Computed values

PBEsol at r2SCAN's lattice gives tin substituting for hafnium neighboring nitrogen in an interstitial position in monoclinic HfO2 in P21/c, No. 14 (charge +1, C1 symmetry, local vibrational mode: the only one) (remark: its lab check passed, but had no case like this) a harmonic wavenumber of 880 cm-1.